DFT results

| compound | space group | method | result |
|---|---|---|---|
| Ti$_{2}$Cu$_{2}$AuZn$_{2}$ | #166 | r2SCAN meta-GGA | average volume of titanium atoms by Bader partitioning 11.0 Å3; average volume of copper atoms by Bader partitioning 14.6 Å3; average volume of gold atoms by Bader partitioning 21.9 Å3; average volume of zinc atoms by Bader partitioning 13.4 Å3 |
| Ca$_{2}$PtGe$_{2}$ | #12 | r2SCAN meta-GGA | average volume of calcium atoms by Bader partitioning 14.0 Å3; average volume of platinum atoms by Bader partitioning 27.7 Å3; average volume of germanium atoms by Bader partitioning 26.3 Å3 |